Simulation summary

PET-MAD-S 1.6 (machine-learned potential) predicts that B4N2PAs (R3m) (-1% uniaxial strain along [0001]) has a strain energy E_s of 1.649 meV/atom and a uniaxial stress σ (positive in tension) of -5.827 GPa.
hybrid DFT (HSE06) predicts that Sc3RuGa3Ge2 (P-62m) has an average volume per atom of 17.4 Å³/atom.
vdW-DF predicts that tetragonal Al3Ni2Ta (P4/mmm, #123) has an average volume per atom of 14.1 Å³/atom.
HISS gives triclinic GaZn3 (P-1, #2) an electronic DOS in a window of about ±0.4 eV centered on the Fermi energy of 0.219 states/eV per atom.
DFT (LDA) gives Ti3MoCN3 (R3m) (remark: doubtful: it includes the strain energy of another functional's geometry) a ΔH_f of -1.58 eV/atom.
DFT (PBEsol) predicts that trigonal C2SiTi (P3m1, #156) (remark: doubtful) has an ε(0) of 23.3.
OFR2 gives Au2InAlS2Se2 (C2) an average volume per atom of 24.1 Å³/atom.
DFT (PBEsol) predicts that trigonal LaPd2Sb2Zr (P-3m1, #164) (remark: without LO-TO splitting) has a highest optical phonon frequency at Γ of 183 cm-1.
r2SCAN+D3(BJ)-ATM gives tetragonal Br2Cs2I4S (I4/mmm, #139) an effective mass of electrons of 0.30 m0.
DFT (LDA) gives antiperovskite HLi3Te a calculated energy band gap of 2.90 eV.
r2SCAN+D3(BJ)-ATM gives hexagonal BaClHS (P63mc, #186) an average volume per atom of 25.5 Å³/atom.
PET-OMat-S (machine-learned potential) predicts that hexagonal B2Co3Y (P6/mmm, #191) (pressurized to 5 GPa) has a lowest zone-center optical phonon frequency (negative if imaginary) of 166.0 cm-1.
HSE06+BSE predicts that trigonal Ba2CaSe3 (P-3m1, #164) (lattice fixed to that of Ba2CaS3) has a 589 nm refractive index with excitonic contributions included of 2.716.
DFT (PBEsol) predicts that ScTiSi (P4/nmm) has a ΔH_f of -0.74 eV/atom.
MS-B86bl predicts that orthorhombic C3GeSi4 (Pmm2, #25) ((001) in-plane biaxial strain of +2%, no out-of-plane cell relaxation) (remark: doubtful) has a strain energy E_s of 11.51 meV/atom.
hybrid DFT (HSE06) predicts that ScMnRhPt (F-43m) has a c44 of 88.28 GPa, a largest atomic spin magnetic moment of 4.383 μ_B and a Poisson's ratio ν_H in the Hill approximation of 0.377.